When the Mg-vacancy pair (Mg_Zr–Va_O) in monoclinic zirconium oxide (charge -1, spin 1/2, on the O site with 3 Zr at a mean 2.09 Å, about C1 symmetry, nucleus: Zr with 7 O at 2.06 to 2.27 Å, 3.4 Å from the atom with the most spin) is calculated with PBEsol on HSE06 geometries (remark: hardly checked against measurements for such a metal; the orbital term is left out, and may be large; the isotropic part lacks core polarization), the axial ⁹¹Zr hyperfine coupling b (A∥ = a + 2b) is 0.50 MHz.